Q: What does MS-PBEl give for the (110) surface of Ir5Pt (P4/mmm) (7.7 Å film) (remark: doubtful)?
A: The N(E) within ~0.2 eV of EF is 1.405 states/eV per atom.

Task: estimate the r2SCAN result for the (10-11) surface of Ti4C (R-3m) (7.7 Å film).
Answer: N(E) within ~0.2 eV of EF 0.944 states/eV per atom